[r²SCAN] Y in bcc Mo at the Σ = 3 symmetric tilt boundary, GB plane (111), rotation axis [1-10], solute on the Mo site 3.8 Å away from the interface plane, boundary area of 0.69 nm² per solute atom (remark: this method missed its lab check): solute segregation energy, referenced to a substitutional site in bulk Mo (negative values favour segregation) = 0.23 eV